Simulation summary

Calculations on SiH$_3$N(CH$_3$)$_2$* → SiH$_2$N(CH$_3$)$_2$* + H* on Si-terminated C54-TiSi$_2$(111) with preadsorbed CH$_3$CH(CH$_3$)O at 4.4 nm⁻² (1.36 nm² cell) with optB88-vdW//rev-vdW-DF2 (remark: the same calculation in rev-vdW-DF2 missed its lab check on clean surfaces' barriers; the layer has a lower arrangement that the search missed; the surface itself rearranges; counts from the reactant's rearranged layer; the top may be too high, as its layer is in a higher form than the reactant's; the search may have missed a lower arrangement of the layer) yield a transition-state energy referenced to the vapour-phase reactant of 1.28 eV.
With r2SCAN-D4/SMD//B3LYP-D4, we obtain for the aqueous oxidation of the Si-H bond of Si(OH)-H on an edge of a ten-atom cage cut from silicon and capped with H, as on a (100) face (a cluster model of silicon) by peracetic acid with HF (3 further explicit waters, etchant at 1 mol/L, its parts already together, an alternative to the lowest path found, one-step oxidation) (remark: this method missed its lab check) an activation free energy at 25 °C (largest rise from the reactants or any earlier minimum) of 54.4 kJ mol⁻¹.
With r2SCAN+rVV10, we obtain for the reaction O-H* + Ta(NMe2)5 → O-Ta(NMe2)4* + HNMe2 (first ligand exchange) on hydroxylated β-Ga2O3(010), with 5.8 terminal OH and 5.8 bridging OH per nm² (1.37 nm² cell) a Bader charge of the reacting H atom at the transition state of 0.57 e, a Bader charge of the reacting Ta atom at the transition state of 2.73 e and a Bader charge of the reacting N atom at the transition state of -1.20 e.
Calculations on an O atom (neighbours In at 2.10 Å (which has 6 O), In at 2.15 Å (6 O), In at 2.18 Å (5 O), In at 2.45 Å (6 O); 2.57 Å from the defect) at interstitial H (charge -1; as H on metal; nearest metals In at 1.9 Å, In at 2.0 Å, In at 2.8 Å, In at 3.3 Å and In at 3.6 Å) in amorphous In$_2$O$_3$ (a-In$_2$O$_3$) with DFT-r2SCAN (remark: not checked against measurements; a learned potential made the glass; usually not the lowest form at this charge; without the cell's charged background, about 0.2 eV higher per unit of positive charge; with the core hole its sign may differ) yield an O 1s binding energy shift without final-state effects, relative to the O average in the defect-free film of -0.66 eV and an initial-state contribution to the O 1s binding energy shift, referenced to the same atom with no defect present of -0.55 eV.
Calculations on Al(CH$_3$CH(CH$_2$)CH$_3$)3* → Al(CH$_3$CH(CH$_2$)CH$_3$)2* + CH$_3$CH(CH$_2$)CH$_3$* at the Al-terminated RuAl (100) surface with harmonic transition-state theory on r2SCAN+rVV10//rev-vdW-DF2 (remark: the same calculation in rev-vdW-DF2 missed its lab check on barriers) yield a decadic logarithm of the forward rate coefficient in s⁻¹ at 200 °C of 2.8, a decadic logarithm of the forward rate coefficient in s⁻¹ at 300 °C of 4.7 and a decadic logarithm of the forward rate coefficient in s⁻¹ at 400 °C of 6.0.
With ωB97X-D3(BJ), we obtain for the ligand-exchange pathway from Al(C$_2$H$_5$)Cl$_2$ + Zn(C$_2$H$_5$)$_2$ to Al(C$_2$H$_5$)$_2$Cl + Zn(C$_2$H$_5$)Cl in the gas phase an Al-C distance (new bond, first product) of 1.95 angstrom, a Mayer bond order of the new Al-C bond in the first product of 1.06, a Hirshfeld charge of Al in the first product of 0.56 e, a r(Zn–Cl) for the bond formed in the second product of 2.11 angstrom, a second-product Mayer bond order for the newly created Zn–Cl bond of 1.02 and a Hirshfeld charge at the Zn center of the second product of 0.50 e.
Calculations on Ta on Hf's site near the interface of amorphous HfO2 on amorphous SiO2 (0.1 Å into the amorphous HfO2 from interface 2, at a site bonded to 7 O) with DFT-HSE06 (remark: one site in one model; a metastable level; includes a wider rearrangement of the stack; this method missed its lab check; includes rebonding) yield a vertical trap level E$_T$ − E$_V$(a-HfO$_2$) for charge +1 → 0 of 5.65 eV, a lattice relaxation energy following the vertical +1 → 0 transition of 1.28 eV, a vertical trap level E$_T$ − E$_V$(a-HfO$_2$) for charge 0 → +1 of 3.01 eV, a lattice relaxation energy following the vertical 0 → +1 transition of 1.36 eV and a ΔQ (+1/0) of 7.6 amu^½ Å.
Calculations on the reaction O(g) → O(surface) on initially unpassivated InP(110) with oxygen adsorbed to an areal density of 16.3 atoms/nm² (1.47 nm² cell) with RPBE//r2SCAN+rVV10 (remark: r2SCAN+rVV10 missed its lab check on metals; a rebuilt layer, which a real surface needn't reach) yield a ΔE$_r$ averaged over coverage from 0 to this value of -5.45 eV.
With G0W0 from r2SCAN + r2SCAN relaxation energies, we obtain for a tin atom occupying a carbon lattice site (Sn$_\text{C}$) in silicon carbodiimide nitride [Aea2] (remark: the host's gap may be too narrow; not converged with the cell's size; not checked against measurements) an acceptor level (1−/0) above E$_v$ of 3.26 eV and a double acceptor level (2−/1−) above E$_v$ of 4.09 eV.
Calculations on the etch step (*Ge)2(*GeF)GeF + Cl(g) → (*Ge)2GeClF + *GeF• (Cl• breaking the Ge-Ge dimer bond) on (2×1) Ge(100) with F on every dimer atom, one each (1.28 nm² cell) with r2SCAN+rVV10 yield a product-state length of the new Ge-Cl bond of 2.16 angstrom.
Calculations on a Ga atom (bonded to 4 O; 3.91 Å from the defect) at interstitial H (charge -1; as H on metal; nearest metals Ga at 1.5 Å, Ga at 2.3 Å, Ga at 2.9 Å, Ga at 3.3 Å and In at 3.4 Å) in amorphous indium-gallium oxide (1:5 In:Ga) with DFT-r2SCAN (remark: such values missed their lab check; a learned potential made the glass; usually not the lowest form at this charge; the sign means little, as η is near 1) yield a ⁷¹Ga quadrupole coupling C_Q (eQV_zz/h) of -17.3 MHz and an asymmetry parameter of the nuclear quadrupole interaction of 0.90.
With DFT-r2SCAN, we obtain for an O atom (bonded to 2 Ga and 1 Zn; 3.73 Å from the defect) at an O vacancy holding two H (charge 0; as two H on metals; the missing O was bonded to 2 Ga and 1 Zn; nearest metals Ga at 1.7 Å, Ga at 1.9 Å, Zn at 2.0 Å, Zn at 3.0 Å and Ga at 3.1 Å) in amorphous gallium-zinc oxide (2:1 Ga:Zn) (remark: not checked against measurements; a learned potential made the glass; with the core hole its sign may differ) an O 1s binding energy shift without final-state effects, relative to the O average in the defect-free film of -0.16 eV and an initial-state contribution to the O 1s binding energy shift, referenced to the same atom with no defect present of 0.02 eV.
Calculations on interstitial H near the interface of amorphous Al2O3 on ZnO(11-20) (0.8 Å into the ZnO from interface 1, bonded to 1 O at charge +1, bonded to 2 Zn at charge -1, Fermi level at the VBM of ZnO, against H2 molecules) with HISS (remark: one site in one model; not checked against measurements) yield a formation energy, charge state 0 of 2.97 eV and a formation energy, charge state -1 of 4.76 eV.
Calculations on gaseous GaMe3(py) (name: trimethyl(pyridine)gallium) with r2SCAN-D4//ωB97X-D3(BJ) (remark: not checked against measurements) yield a vertical ionization energy of 8.11 eV, an adiabatic ionization potential of 7.21 eV, a vertical electron affinity (VEA) of 0.21 eV, an adiabatic electron affinity (AEA) of 0.68 eV and an anion vertical electron detachment energy (VEDE) of 0.87 eV.
With LAK on r2SCAN geometries, we obtain for an O atom (bonded to 3 Ga; 2.05 Å from the defect) at interstitial H (charge +1; as a hydroxyl; nearest metals Ga at 2.5 Å, In at 2.6 Å, Ga at 2.7 Å, Ga at 2.8 Å and In at 3.2 Å) in amorphous indium-gallium oxide (1:2 In:Ga) (remark: such values missed their lab check; a learned potential made the glass) a C_Q (e²qQ/h) of ¹⁷O of 5.20 MHz.
With rev-vdW-DF2 with spin-orbit coupling, we obtain for AbbA BcA stacking of ZrSSe (Se-Zr-S, bottom to top) on GaSe (sites lettered from the bottom, anions in capitals, strained to a common lattice) (remark: not checked against measurements) a valence band maximum with respect to the top-side vacuum level, at 0.14 of the Γ→K distance of -5.878 eV, a layer-projected weight of the valence band maximum (VBM) on layer 1 from the bottom of 80 %, a layer-projected weight of the valence band maximum (VBM) on layer 2 from the bottom of 20 %, a conduction band minimum at M relative to the top vacuum level of -5.308 eV, a contribution of layer 1 from the bottom to the conduction band minimum of 0.00 % and a contribution of layer 2 from the bottom to the conduction band minimum of 100 %.
With DFT-r2SCAN, we obtain for an O atom (bonded to 1 In and 3 Ga; to 1 In and 2 Ga without the defect; 2.55 Å from the defect) at an O vacancy with one H 5.5 Å away (charge +1; as H on metal; the missing O was bonded to 1 In and 2 Ga; the metals nearest to the vacant site are Ga at 1.8 Å, Ga at 2.1 Å, In at 2.3 Å, Ga at 2.8 Å and Ga at 3.3 Å) in amorphous oxide with a metal composition of In:Ga:Zn = 2:3:1 (remark: not checked against measurements; a learned potential made the glass; without the cell's charged background, about 0.2 eV higher per unit of positive charge; with the core hole its sign may differ) an O 1s binding energy shift without final-state effects, relative to the O average in the defect-free film of 0.17 eV and an initial-state contribution to the O 1s binding energy shift, referenced to the same atom with no defect present of 0.24 eV.
Calculations on the gas-phase dissociative ionization e⁻ + Sc(NMe2)2(OH) → Sc(NMe2)2 + OH⁺ + 2 e⁻ with B2GP-PLYP-D3(BJ)//ωB97X-D3(BJ) (remark: not checked against measurements) yield an E$_{th}$ (thermochemical, 0 K) of 18.52 eV.
With ωB97M-V/C-PCM//B3LYP-D4, we obtain for the aqueous cleavage of the Si-Si bond of Si(OH)-Si across the dimer of a nine-atom cage cut from Si(100) and capped with H (a cluster model of silicon) by F⁻ (3 further explicit waters, etchant at 1 mol/L, associative path) (remark: this method missed its lab check; the change with temperature is unreliable) a log10 of the Eyring rate constant per bond (s⁻¹) at 80 °C and 1 M etchant of 6.5.
Calculations on Ia-3 In$_2$O$_3$ with 9.5×10²⁰ Mo atoms/cm³ occupying 3.12% of the In positions (periodic array of neutral dopants, site beside 6 O, at the undoped r2SCAN lattice, site symmetry -3, no spin-orbit coupling) with DFT-r2SCAN (remark: the same calculation in HSE06 missed its lab check; another form is close in energy, and other methods may prefer it; dopant states pin the Fermi level, so the carrier count is an estimate) yield a calculated shift in bandgap energy from the undoped to the doped crystal (host-like band edges) of 0.094 eV.
Calculations on a single Ru adatom on monolayer h-BN under 1.5% of biaxial tension with transition-state theory on r2SCAN+rVV10 (remark: this method missed its lab check on barriers) yield a hopping rate per path in the easiest direction at 25 °C of 1.1e+06 s⁻¹, a hopping rate per path in the easiest direction at 100 °C of 2.2e+07 s⁻¹, a hopping rate per path in the easiest direction at 250 °C of 6.5e+08 s⁻¹ and a hopping rate per path in the easiest direction at 400 °C of 4.3e+09 s⁻¹.
With LDA + Kubo-Greenwood on PBEsol geometries, we obtain for Co$_{65}$W$_{35}$ (amorphous) (melt-quenched, begun with parallel moments, atoms at rest, two spin channels in parallel) (remark: the same calculation in PBEsol missed its lab check on glasses; spin mixing could raise it; not fully relaxed; a learned potential made the glass) a ρ$_0$ of 117 micro-ohm cm.
With rev-vdW-DF2, we obtain for CH3CH(CH2)NCHCH adsorbed on Ni/Si-terminated NiSi(010) (axes b < a < c) (remark: this method missed its lab check) a ΔE$_f$ (vs. CH$_4$(g), NH$_3$(g), H$_2$(g)) of 3.12 eV.
Calculations on AlN, layered hexagonal, buckling suppressed by constraint, cation-site dopants Ca (16.7%) and Si (16.7%) (clamped to the wurtzite phase's (0001) plane at 0% biaxial strain, one quasi-random Al32Ca8Si8N48 cell) with HSE06 on r2SCAN+rVV10 geometries (remark: this method missed its lab check) yield a calculated bandgap (counting any defect levels) of 3.74 eV.
Calculations on polar orthorhombic (Pca21) ZrO$_2$ with La on 6.25% of the cation sites and compensating vacancies on 1.56% of the O sites (clamped to the polar phase's (111) plane at -1% biaxial strain, in its own lowest orientation, one quasi-random Zr30La2O63 cell) with DFT-r2SCAN (remark: not checked against measurements) yield a relative energy (polar Pca2_1 film = 0) of 0.0 meV per formula unit.
With PBE0-D3(BJ)//ωB97X-D3(BJ), we obtain for the gas-phase dissociative ionization e⁻ + B(NH2)(NHtBu)2 → B(NH2)(NHtBu) + NHtBu⁺ (rearranged) + 2 e⁻ (remark: not checked against measurements) an E$_{th}$ (thermochemical, 0 K) of 9.69 eV.
Calculations on H interstitial in an amorphous In-Sn mixed oxide (In:Sn = 5:1 by moles of metal) (155-atom sample no. 5, Fermi level at the conduction band minimum, against ½H2) with DFT-HSE06 (remark: a learned potential made the glass; the activation energy is too high, to judge by measurements on In-Ga-Zn oxides) yield a sum of the lowest formation energy and the long-range migration barrier, charge +1 of -0.28 eV.
With HSE06-D3(BJ)//r2SCAN+rVV10 with a ωB97M-V cluster correction, we obtain for the reaction N-H* + N-Zr(C5H5)(NMe2)2* → (N)2Zr(C5H5)(NMe2)* + HNMe2 (later ligand exchange; following N-H* + ZrCp(NMe2)3 → N-Zr(C5H5)(NMe2)2* + HNMe2; the grafted Zr is bonded to one NH of the surface) on β-Si$_3$N$_4$(0001) (NH$_2$: 6.0/nm², NH: 6.0/nm²) (1.50 nm² cell) (remark: r2SCAN+rVV10 missed its lab check on barriers; may be largely strain) an activation energy of 0.87 eV and a backward activation energy from the adsorbed product complex of 1.00 eV.
With HSE06 on r2SCAN geometries, we obtain for an O atom (of a hydroxyl; neighbours Ga at 2.00 Å (which has 5 O), In at 2.30 Å (6 O), In at 2.50 Å (5 O); H at 0.970 Å; 0.97 Å from the defect) at interstitial H (charge -1; as a hydroxyl; nearest metals Ga at 2.4 Å, In at 2.7 Å, In at 2.8 Å, Ga at 2.8 Å and In at 3.0 Å) in amorphous indium-gallium oxide (2:1 In:Ga) (remark: such values missed their lab check; a learned potential made the glass; it may ionize in a larger cell; metals trap two of the electrons, and in HSE06 such forms are almost never as stable as charge +1) a C_Q (e²qQ/h) of ¹⁷O of -6.88 MHz and an asymmetry parameter of the nuclear quadrupole interaction of 0.26.
Calculations on interstitial O in amorphous In-Ga-Zn oxide (In:Ga:Zn = 10:1:1) (mean over sites) with HSE06 (relaxed in HSE06) + transition-state theory with r2SCAN prefactors (remark: a learned potential made the glass; not checked against measurements; it may sooner change its charge at most sites; a lower hop is often missed) yield a log10 Γ for the lowest-barrier hop of the O–O bond onto a different pair of O, Γ in s⁻¹, q = 0, 100 °C of -6.4, a log10 Γ for the lowest-barrier hop of the O–O bond onto a different pair of O, Γ in s⁻¹, q = 0, 250 °C of -0.8 and a log10 Γ for the lowest-barrier hop of the O–O bond onto a different pair of O, Γ in s⁻¹, q = 0, 400 °C of 2.4.
With binary-encounter-Bethe (BEB) theory on G0W0 levels//ωB97X-D3(BJ), we obtain for gaseous YCl3 (name: yttrium trichloride) (remark: not checked against measurements) a k$_{iz}$ (Maxwellian, T$_e$ = 2 eV) of 2.9e-16 m³/s, a k$_{iz}$ (Maxwellian, T$_e$ = 3 eV) of 2.9e-15 m³/s, a k$_{iz}$ (Maxwellian, T$_e$ = 5 eV) of 2.1e-14 m³/s and a k$_{iz}$ (Maxwellian, T$_e$ = 10 eV) of 1.1e-13 m³/s.
With ωB97M-V/SMD//B3LYP-D4, we obtain for the Si–O bond-breaking reaction of HF with the titanium silicate cluster SiF$_3$-OTi(OH)$_3$ in water (3 further explicit waters, etchant at 1 mol/L, associative path) (remark: this method missed its lab check; the metal has fewer neighbors than in many solids, so may react far more easily than its film; the metal may hold too few waters; forms with a further bridge, which can be much lower, were left out) an activation free energy at 25 °C (largest rise from the reactants or any earlier minimum) of 46.6 kJ mol⁻¹ and a log10 of the Eyring rate constant per bond (s⁻¹) at 25 °C and 1 M etchant of 4.6.